Simulation summary

PET-MAD-S 1.6 (machine-learned potential) run on Nb10CuAg (Cmmm), m/n superlattice, m = 2, n = 2 finished: E_f = 0.1 eV atom⁻¹
DD-RSH-CAM run on SnSiO4 (Cmmm) finished: calculated energy gap = 5.7 eV
PBEsol run on CrWB8 (P2/m), 1 + 1 superlattice finished: mean atomic volume = 8 Å³ per atom
SevenNet-l3i5 (machine-learned potential) run on BaSiGe (P2/m), m/n superlattice, m = 1, n = 1 finished: arithmetic mean of the Voigt and Reuss shear moduli = 13.33 GPa, Young's modulus (Voigt–Reuss–Hill average) = 36.10 GPa, Poisson's ratio νH in the Hill approximation = 0.354, polycrystalline longitudinal sound velocity = 3.508 km s⁻¹, polycrystalline transverse sound velocity = 1.669 km s⁻¹, Debye temperature from elastic constants = 185.1 K
LDA run on HfTiBr3Cl3 (P31m), m/n superlattice, m = 1, n = 1 (remark: doubtful: it includes the strain energy of another functional's geometry) finished: E_f = -2.0 eV atom⁻¹
r2SCAN+D3(BJ) run on TiS2 (P63/mmc) finished: a-axis length = 3.331 Å, cell parameter along the c axis = 12.01 Å, crystallographic density Dx = 3.223 g/cc, mean nearest-neighbour distance = 2.434 Å, average distance d_avg from Ti to the 6 nearest atoms = 2.434 Å; vs lab value: TiS2 (P-3m1): density 3.22 g/cm³ (293 K)
HSE06 run on MgMnSe2 (P4/mmm), m/n superlattice, m = 3, n = 3 (remark: not the ground state) finished: maximum spin magnetic moment on a single atom = 4.554 Bohr magnetons
PBEsol run on Fe3CuBi4Te4 (Pm) (remark: not the ground state) finished: E_f = 0.3 eV atom⁻¹
LDA run on CuAuS2F2 (P2/c), m/n superlattice, m = 2, n = 2 finished: DOS within ~0.4 eV of EF = 0.360 states/eV per atom
r2SCAN+D3(BJ) run on Ag2BrI, sheet, 2L, θ = 180°, I atop Ag finished: binding energy per unit area between the two layers = 0.235 J/m^2
HSE06 run on Mo4Co2CuNi (Pmm2), m/n superlattice, m = 2, n = 2 finished: DOS within ~0.4 eV of EF = 0.571 states/eV per atom
PBEsol+DMFT run on CrMoP2 (P-3m1), 3 + 3 superlattice finished: maximum PM-phase persistent d-shell moment = 0.372 Bohr magnetons, highest instantaneous on-site magnetic moment of the d electrons = 1.969 Bohr magnetons, quasiparticle mass renormalization = 1.301
MGGAC run on Y2Co3RuGe4 (P-4m2) finished: DOS within ~0.4 eV of EF = 0.548 states/eV per atom, spin polarization around the Fermi energy = 9.68 %, maximum spin magnetic moment on a single atom = 0.757 Bohr magnetons
r2SCAN run on Cs2Zn2AsP (P-6m2), m/n superlattice, m = 1, n = 1 finished: calculated energy gap = 0.6 eV
r2SCAN run on YPdAsP (P4/nmm) finished: K0 = 101 GPa
r2SCAN run on Ti2PSe2, sheet, bilayer, parallel stacking, Se over Ti finished: electron work function = 5.4 eV